With r2SCAN, we obtain for TaPt12Sn3 [R-3m] a bulk modulus B0 of 231 GPa.

With r²SCAN+rVV10, we obtain for NaInO2 [R-3m] a bulk modulus B0 of 109 GPa.

Calculations on LaNi2Al3 [P6/mmm] with r2SCAN yield a bulk modulus B0 of 111 GPa.

With r2SCAN, we obtain for Zr3CN2 [I4/mmm] a bulk modulus B0 of 252 GPa.